| crystal | space group | theory | formation energy [eV/atom] |
|---|---|---|---|
| TaTiPt2 | P4/mmm | LDA | -0.67 |